Relaxed structures from a DFT study of interstitial H near the interface of SiO2 on Ge(001)

They can include metastable forms and reference structures, such as a clean host or a free molecule. Learned potentials proposed many of the starting structures, and made any amorphous part.

A periodic cell (Ge96H5O71Si30, charge -1), relaxed in HSE06:
202
Lattice="11.3532 0 0 0 11.3532 0 -0.0758 -0.4005 28.642" pbc="T T T"
O 11.344 5.705 0.37
O 5.657 11.209 0.375
Ge 9.841 10.115 0.654
Ge 6.934 6.871 0.796
Ge 10.286 4.388 0.889
Ge 4.523 10.039 1.045
Ge 6.7 1.113 1.051
Ge 2.009 1.854 1.1
Ge 3.659 3.692 1.057
Ge 1.144 6.798 1.141
Ge 8.432 5.47 2.14
Ge 11.174 8.576 2.164
Ge 0.069 2.754 2.305
Ge 5.661 8.335 2.327
Ge 2.864 11.286 2.345
Ge 8.451 11.283 2.284
Ge 5.466 2.716 2.376
Ge 2.716 5.472 2.43
Ge 7.041 4.113 3.65
Ge 9.8 7.019 3.572
Ge 1.337 9.856 3.637
Ge 9.909 1.341 3.668
Ge 4.194 6.942 3.724
Ge 7.108 9.777 3.728
Ge 4.224 1.239 3.872
Ge 1.335 4.127 3.897
Ge 8.467 2.73 5.103
Ge 5.672 5.547 5.109
Ge 11.212 5.643 5.097
Ge 2.755 8.43 5.072
Ge 8.485 8.361 5.141
Ge 11.309 11.259 5.11
Ge 2.797 2.68 5.227
Ge 5.678 11.174 5.183
Ge 4.296 4.097 6.532
Ge 9.852 4.178 6.539
Ge 1.29 7.075 6.498
Ge 9.89 9.821 6.537
Ge 1.339 1.293 6.598
Ge 7.086 1.285 6.559
H 1.51 4.298 6.648
Ge 7.029 6.984 6.562
Ge 4.195 9.776 6.554
Ge 2.448 5.248 7.631
Ge 5.668 2.699 7.987
Ge 11.255 2.731 7.969
Ge 8.434 5.556 7.978
Ge 5.539 8.308 7.991
Ge 11.287 8.442 7.997
Ge 2.766 11.205 7.966
Ge 8.453 11.196 7.968
Ge 4.026 6.8 9.24
Ge 6.984 9.765 9.342
Ge 4.194 1.277 9.375
Ge 9.858 1.293 9.355
Ge 7.042 4.143 9.424
Ge 9.867 6.971 9.398
Ge 1.368 9.821 9.434
Ge 1.313 4.089 9.459
Ge 2.835 8.357 10.74
Ge 11.277 -0.077 10.797
Ge 2.783 2.681 10.827
Ge 8.462 2.688 10.794
Ge 5.565 5.581 10.754
Ge 11.29 5.557 10.84
Ge 8.412 8.396 10.793
Ge 5.599 11.19 10.789
Ge 7.036 1.253 12.186
Ge 4.231 4.107 12.2
Ge 9.882 4.083 12.223
Ge 1.394 7.015 12.181
Ge 6.983 6.968 12.213
Ge 4.168 9.787 12.23
Ge 9.813 9.877 12.176
Ge 1.349 1.285 12.27
Ge 11.293 8.495 13.495
Ge 5.644 2.65 13.603
Ge 2.797 5.533 13.57
Ge 8.43 5.514 13.556
Ge 2.74 -0.172 13.679
Ge 8.399 -0.119 13.692
Ge 11.288 2.692 13.71
Ge 5.566 8.381 13.679
Ge 9.918 6.987 14.799
Ge 4.176 1.272 15.038
Ge 7.074 4.069 14.997
Ge 1.339 4.218 15.054
Ge 4.134 6.949 15.085
Ge 1.33 9.755 15.111
Ge 6.964 9.788 15.132
Ge 9.845 1.268 15.152
Ge 0.375 6.179 16.194
Ge 3.04 3.012 16.297
Ge 5.476 5.307 16.327
Ge 2.232 7.846 16.339
Ge 8.689 8.462 16.253
Ge 8.793 3.066 16.415
Ge 5.534 -0.104 16.528
Ge 11.002 10.906 16.502
H 9.882 4.13 16.57
O 9.916 9.566 16.841
O 4.218 4.198 16.883
O 6.625 1 17.376
O 8.251 7.641 17.746
O 2.438 2.351 17.84
O 6.43 5.696 17.786
O 10.873 6.052 17.76
H 2.522 8.172 17.803
O 4.604 10.451 17.839
O 8.37 2.724 18.111
O 5.699 8.108 18.141
O 11.292 -0.016 18.208
Si 6.925 7.085 18.449
Si 7.05 1.947 18.612
O 1.267 4.515 18.763
Si 5.173 9.404 18.937
O 5.888 2.98 19.006
Si 2.233 3.287 19.132
Si 0.152 5.6 19.168
O 8.962 10.586 19.355
Si 10.563 10.748 19.529
O 3.584 3.961 19.668
O 6.413 10.016 19.745
O 0.822 6.887 19.89
O 11.083 9.27 19.915
O 7.304 1.111 19.965
O 4.064 8.912 19.987
O 10.402 4.926 20.119
O 7.264 7.019 20.052
Si 5.084 3.744 20.15
Si 7.645 10.914 20.213
O 1.645 2.419 20.363
O 5.624 5.204 20.492
O 10.861 0.4 20.761
Si 0.515 8.196 20.785
O 9.566 2.65 21.22
Si 6.9 5.889 21.161
Si 9.592 4.262 21.334
O 8.091 4.818 21.294
O 1.877 8.889 21.322
Si 3.416 8.415 21.369
O 3.391 6.791 21.496
O 5.103 2.967 21.571
O 7.873 10.652 21.783
Si 10.456 1.468 21.889
Si 1.636 2.916 21.905
O 1.702 4.56 21.851
O 11.086 7.686 22.115
Si 2.692 5.704 22.483
O 0.376 2.185 22.572
O 4.201 9.098 22.607
O 10.324 4.625 22.735
O 6.505 6.404 22.654
O 2.888 2.444 22.793
Si 4.262 3.279 22.918
O 9.68 0.688 23.076
Si 8.196 0.074 23.161
O 3.891 4.844 23.16
O 7.187 1.311 23.39
O 1.789 6.585 23.495
O 4.871 0.162 23.563
Si 0.39 7.413 23.576
Si 4.364 10.028 23.922
O 5.118 2.736 24.15
O 8.35 5.384 24.147
Si 5.814 1.287 24.231
Si 9.93 5.167 24.198
Si 7.072 6.338 24.181
O 0.647 8.852 24.245
O 7.986 10.378 24.364
O 10.713 6.553 24.463
O 7.534 7.825 24.565
O 2.921 10.203 24.604
O 5.506 9.416 24.902
Si 7.104 9.265 25.133
Si 1.649 9.518 25.308
O 10.23 4.145 25.414
O 6.142 5.732 25.381
O 6.111 1.019 25.802
O 8.312 2.448 26.07
O 2.229 8.338 26.246
O 0.816 10.594 26.188
Si 9.212 3.693 26.594
H 9.645 7.948 26.637
O 7.519 9.323 26.7
Si 6.891 2.064 26.765
O 6.022 3.447 26.836
Si 6.543 4.985 26.787
O 8.171 4.916 26.927
Si 8.653 8.531 27.567
Si 2.455 8.363 27.84
Si 0.818 10.872 27.791
O 9.953 3.25 27.944
O 1.665 0.863 28.067
O 5.941 5.753 28.082
O 7.21 1.473 28.211
O 3.959 8.794 28.204
H 3.936 3.645 28.26
O 2.062 6.928 28.417
O 10.746 -0.335 28.526
O 8.03 7.428 28.541
O 1.482 9.528 28.459

A periodic cell (Ge96H5O71Si30, charge -1), relaxed in HSE06:
202
Lattice="11.3532 0 0 0 11.3532 0 -0.0758 -0.4005 28.642" pbc="T T T"
O 11.332 5.701 0.378
O 5.644 11.212 0.378
Ge 9.831 10.112 0.647
Ge 6.942 6.873 0.796
Ge 10.274 4.384 0.896
Ge 3.635 3.697 1.038
Ge 6.69 1.114 1.052
Ge 1.993 1.857 1.093
Ge 1.135 6.794 1.144
Ge 4.513 10.047 1.058
Ge 8.433 5.476 2.159
Ge 11.172 8.579 2.158
Ge 0.054 2.743 2.306
Ge 5.662 8.335 2.321
Ge 8.441 11.276 2.277
Ge 5.444 2.729 2.356
Ge 2.71 5.472 2.431
Ge 2.855 11.309 2.361
Ge 7.006 4.117 3.637
Ge 9.822 7.023 3.591
Ge 1.329 9.86 3.628
Ge 9.889 1.336 3.665
Ge 4.189 6.95 3.714
Ge 7.099 9.778 3.727
Ge 4.216 1.277 3.888
Ge 1.32 4.124 3.888
Ge 8.426 2.728 5.07
Ge 5.639 5.543 5.111
Ge 11.22 5.623 5.126
Ge 2.737 8.422 5.054
Ge 8.48 8.363 5.144
Ge 11.294 11.248 5.099
Ge 5.668 11.181 5.185
Ge 2.769 2.7 5.253
Ge 9.811 4.151 6.507
Ge 1.357 7.016 6.519
Ge 4.171 9.78 6.535
Ge 9.901 9.805 6.543
Ge 1.348 1.248 6.592
Ge 7.075 1.29 6.557
Ge 4.255 4.122 6.578
Ge 7.036 6.958 6.553
Ge 11.215 2.671 7.889
Ge 2.845 5.613 7.899
Ge 5.601 8.373 7.943
Ge 5.633 2.674 7.998
Ge 8.443 5.549 7.983
Ge 11.302 8.397 7.987
Ge 2.794 11.209 7.99
Ge 8.471 11.212 7.963
H 0.022 5.487 8.083
Ge 0.988 4.505 9.016
Ge 4.151 1.314 9.438
Ge 9.876 1.287 9.375
Ge 7.032 4.133 9.403
Ge 4.219 6.968 9.395
Ge 9.846 6.988 9.41
Ge 1.348 9.825 9.412
Ge 6.993 9.817 9.359
Ge 2.615 2.833 10.633
Ge 5.587 -0.139 10.79
Ge 11.3 -0.069 10.824
Ge 8.462 2.693 10.788
Ge 5.593 5.52 10.829
Ge 2.788 8.392 10.784
Ge 8.395 8.423 10.786
Ge 11.242 5.596 10.879
Ge 1.422 1.331 12.22
Ge 7.044 1.253 12.189
Ge 4.16 4.023 12.158
Ge 9.891 4.062 12.237
Ge 1.397 6.989 12.213
Ge 7.001 6.979 12.224
Ge 4.184 9.795 12.243
Ge 9.817 9.878 12.174
Ge 11.297 8.497 13.5
Ge 5.639 2.653 13.588
Ge 2.819 5.503 13.571
Ge 8.44 5.507 13.56
Ge 2.735 -0.166 13.668
Ge 8.408 -0.12 13.694
Ge 11.313 2.658 13.697
Ge 5.567 8.371 13.69
Ge 9.924 6.985 14.801
Ge 4.182 1.267 15.027
Ge 7.074 4.061 14.991
Ge 1.335 4.207 15.048
Ge 9.856 1.264 15.15
Ge 4.134 6.936 15.088
Ge 1.341 9.753 15.112
Ge 6.967 9.789 15.131
Ge 0.376 6.167 16.193
Ge 3.04 3.002 16.289
Ge 5.479 5.297 16.326
Ge 2.229 7.835 16.337
Ge 8.69 8.459 16.252
Ge 8.801 3.062 16.408
Ge 5.534 -0.105 16.526
Ge 11.006 10.898 16.5
H 9.888 4.129 16.564
O 9.918 9.559 16.842
O 4.221 4.185 16.878
O 6.63 0.993 17.376
O 8.251 7.633 17.743
O 2.441 2.343 17.835
O 6.427 5.69 17.788
O 10.873 6.043 17.762
H 2.523 8.156 17.803
O 4.606 10.448 17.837
O 8.377 2.721 18.105
O 5.701 8.105 18.141
O 11.293 -0.025 18.209
Si 6.924 7.08 18.447
Si 7.058 1.943 18.608
O 1.271 4.508 18.762
Si 5.173 9.401 18.935
O 5.896 2.977 19.005
Si 2.237 3.278 19.127
Si 0.155 5.591 19.167
O 8.962 10.575 19.355
Si 10.563 10.739 19.527
O 3.588 3.95 19.665
O 6.411 10.014 19.747
O 0.824 6.878 19.891
O 11.082 9.261 19.915
O 7.313 1.108 19.962
O 4.064 8.909 19.985
Si 5.088 3.736 20.148
O 10.407 4.917 20.122
O 7.265 7.013 20.051
Si 7.645 10.91 20.212
O 1.648 2.411 20.359
O 5.625 5.196 20.494
O 10.859 0.391 20.76
Si 0.515 8.188 20.784
O 9.566 2.642 21.221
Si 6.902 5.883 21.16
Si 9.594 4.254 21.334
O 8.094 4.813 21.295
O 1.876 8.882 21.322
Si 3.416 8.409 21.366
O 3.393 6.785 21.494
O 5.106 2.958 21.569
O 1.703 4.552 21.847
O 7.873 10.649 21.782
Si 10.456 1.46 21.888
Si 1.638 2.908 21.9
O 11.086 7.678 22.115
Si 2.693 5.697 22.479
O 0.378 2.177 22.568
O 4.2 9.092 22.606
O 10.324 4.614 22.738
O 6.507 6.397 22.655
O 2.889 2.437 22.79
Si 4.263 3.273 22.914
O 9.681 0.683 23.077
Si 8.197 0.07 23.16
O 3.893 4.837 23.156
O 7.188 1.306 23.393
O 1.79 6.576 23.494
O 4.87 0.157 23.564
Si 0.391 7.404 23.575
Si 4.363 10.021 23.919
O 5.118 2.731 24.148
Si 5.813 1.282 24.231
Si 9.931 5.159 24.201
O 8.35 5.377 24.152
Si 7.073 6.333 24.181
O 0.648 8.842 24.247
O 7.985 10.374 24.363
O 10.715 6.544 24.464
O 7.536 7.82 24.563
O 2.92 10.196 24.605
O 5.505 9.408 24.899
Si 7.103 9.26 25.129
Si 1.648 9.511 25.308
O 10.23 4.138 25.42
O 6.143 5.732 25.385
O 6.107 1.016 25.803
O 8.309 2.443 26.074
O 0.811 10.586 26.187
O 2.23 8.336 26.253
Si 9.21 3.688 26.598
H 9.647 7.95 26.626
O 7.514 9.315 26.698
Si 6.886 2.062 26.765
O 6.019 3.446 26.836
Si 6.542 4.983 26.789
O 8.17 4.912 26.93
Si 8.653 8.526 27.558
Si 2.445 8.362 27.847
Si 0.808 10.867 27.789
O 9.945 3.245 27.952
O 1.656 0.857 28.064
O 5.944 5.747 28.089
O 7.202 1.474 28.214
H 3.912 3.649 28.242
O 3.945 8.798 28.222
O 2.053 6.924 28.42
O 10.735 -0.336 28.522
O 8.039 7.417 28.532
O 1.468 9.525 28.464

A periodic cell (Ge96H5O71Si30, net moment 1 μB), relaxed in HSE06:
202
Lattice="11.3532 0 0 0 11.3532 0 -0.0758 -0.4005 28.642" pbc="T T T"
O 11.346 5.704 0.371
O 5.657 11.208 0.374
Ge 9.847 10.12 0.624
Ge 6.928 6.87 0.79
Ge 10.285 4.388 0.878
Ge 6.702 1.112 1.04
Ge 3.668 3.696 1.044
Ge 4.522 10.037 1.033
Ge 2.014 1.857 1.085
Ge 1.147 6.8 1.132
Ge 8.434 5.473 2.139
Ge 11.171 8.583 2.152
Ge 0.071 2.75 2.297
Ge 5.656 8.33 2.327
Ge 2.863 11.289 2.339
Ge 8.457 11.275 2.27
Ge 5.468 2.717 2.375
Ge 2.721 5.472 2.422
Ge 7.044 4.115 3.642
Ge 9.794 7.034 3.557
Ge 1.335 9.859 3.622
Ge 9.907 1.34 3.653
Ge 4.19 6.942 3.72
Ge 7.101 9.782 3.71
Ge 4.215 1.249 3.864
Ge 1.325 4.138 3.88
Ge 8.473 2.731 5.103
Ge 5.673 5.547 5.107
Ge 11.208 5.657 5.092
Ge 2.753 8.436 5.069
Ge 8.48 8.369 5.141
Ge 11.31 11.261 5.104
Ge 2.786 2.695 5.235
Ge 5.674 11.182 5.18
Ge 4.303 4.097 6.53
Ge 9.861 4.181 6.53
Ge 1.292 7.08 6.49
Ge 4.2 9.778 6.545
Ge 9.895 9.822 6.527
Ge 1.339 1.29 6.591
Ge 7.091 1.283 6.551
Ge 7.034 6.981 6.553
H 1.509 4.32 6.653
Ge 2.463 5.253 7.642
Ge 5.673 2.694 7.989
Ge 11.259 2.728 7.976
Ge 8.44 5.555 7.983
Ge 5.544 8.309 7.993
Ge 11.29 8.44 8.002
Ge 2.77 11.204 7.971
Ge 8.457 11.194 7.971
Ge 4.029 6.808 9.241
Ge 6.985 9.768 9.341
Ge 4.194 1.28 9.374
Ge 9.856 1.295 9.355
Ge 7.042 4.144 9.419
Ge 9.866 6.976 9.397
Ge 1.366 9.825 9.431
Ge 1.318 4.087 9.456
Ge 11.275 -0.075 10.807
Ge 2.781 2.681 10.84
Ge 8.461 2.691 10.804
Ge 5.563 5.577 10.764
Ge 11.292 5.562 10.843
Ge 2.836 8.36 10.75
Ge 8.41 8.399 10.804
Ge 5.599 11.193 10.798
Ge 7.039 1.253 12.189
Ge 4.232 4.104 12.206
Ge 9.889 4.084 12.222
Ge 1.396 7.013 12.184
Ge 6.982 6.968 12.216
Ge 4.171 9.789 12.234
Ge 9.813 9.879 12.181
Ge 1.35 1.283 12.277
Ge 11.294 8.495 13.507
Ge 5.646 2.646 13.617
Ge 2.798 5.532 13.582
Ge 8.432 5.513 13.563
Ge 2.741 -0.174 13.69
Ge 8.4 -0.118 13.707
Ge 11.287 2.691 13.721
Ge 5.565 8.379 13.691
Ge 9.92 6.985 14.804
Ge 4.177 1.268 15.045
Ge 7.08 4.066 15.002
Ge 1.338 4.218 15.06
Ge 4.133 6.949 15.094
Ge 1.332 9.753 15.12
Ge 6.963 9.789 15.137
Ge 9.844 1.271 15.161
Ge 0.374 6.177 16.206
Ge 3.038 3.008 16.309
Ge 5.481 5.305 16.334
Ge 8.689 8.46 16.261
Ge 8.795 3.068 16.433
Ge 2.233 7.845 16.354
Ge 5.535 -0.106 16.542
Ge 11.003 10.909 16.514
H 9.884 4.131 16.582
O 9.917 9.566 16.832
O 4.222 4.193 16.877
O 6.628 1.006 17.371
O 2.435 2.347 17.845
O 6.442 5.692 17.781
O 10.866 6.044 17.762
O 8.257 7.639 17.75
H 2.526 8.174 17.816
O 4.608 10.444 17.842
O 8.368 2.723 18.121
O 5.704 8.101 18.134
O 11.293 -0.013 18.213
Si 6.929 7.082 18.453
Si 7.045 1.945 18.62
O 1.26 4.508 18.756
Si 5.178 9.394 18.941
O 5.881 2.978 19.005
Si 2.227 3.284 19.139
Si 0.148 5.593 19.173
O 8.966 10.591 19.358
Si 10.567 10.748 19.539
O 3.579 3.961 19.663
O 6.423 10.003 19.741
O 0.821 6.883 19.884
O 11.088 9.267 19.905
O 7.293 1.103 19.967
O 4.068 8.899 19.984
O 10.396 4.919 20.118
O 7.27 7.014 20.052
Si 5.079 3.745 20.151
Si 7.647 10.909 20.218
O 1.642 2.417 20.369
O 5.622 5.206 20.479
O 10.87 0.395 20.77
Si 0.516 8.193 20.78
O 9.566 2.642 21.223
Si 6.898 5.882 21.158
Si 9.588 4.254 21.335
O 8.085 4.807 21.291
O 1.878 8.886 21.316
Si 3.416 8.409 21.369
O 3.389 6.787 21.499
O 5.1 2.974 21.573
O 7.874 10.649 21.787
Si 10.458 1.464 21.898
Si 1.636 2.914 21.913
O 1.701 4.558 21.852
O 11.083 7.684 22.108
Si 2.688 5.702 22.488
O 0.375 2.185 22.581
O 6.501 6.398 22.65
O 4.202 9.098 22.603
O 10.32 4.624 22.734
O 2.889 2.443 22.797
Si 4.261 3.282 22.923
O 9.683 0.682 23.082
Si 8.198 0.072 23.165
O 3.888 4.845 23.169
O 7.19 1.31 23.393
O 1.782 6.585 23.496
O 4.872 0.162 23.56
Si 0.384 7.415 23.57
Si 4.363 10.028 23.916
O 8.344 5.377 24.148
Si 5.814 1.287 24.229
O 5.122 2.737 24.151
Si 9.927 5.17 24.195
Si 7.068 6.335 24.174
O 0.639 8.855 24.238
O 7.984 10.377 24.369
O 10.702 6.559 24.458
O 7.531 7.821 24.557
O 2.919 10.204 24.598
O 5.502 9.414 24.9
Si 7.099 9.261 25.125
Si 1.645 9.521 25.295
O 10.23 4.152 25.416
O 6.138 5.733 25.378
O 6.108 1.02 25.803
O 8.307 2.455 26.068
O 2.224 8.341 26.238
O 0.814 10.596 26.182
Si 9.208 3.7 26.588
H 9.624 7.895 26.635
O 7.514 9.307 26.696
Si 6.887 2.068 26.759
O 6.019 3.451 26.843
Si 6.541 4.988 26.78
O 8.169 4.923 26.933
Si 8.648 8.516 27.554
Si 2.454 8.367 27.828
Si 0.824 10.877 27.779
O 9.948 3.251 27.941
O 1.673 0.868 28.057
O 5.94 5.765 28.075
O 7.21 1.479 28.21
O 3.961 8.792 28.197
H 3.951 3.653 28.251
O 2.061 6.933 28.412
O 10.757 -0.323 28.528
O 1.488 9.535 28.455
O 8.028 7.46 28.586
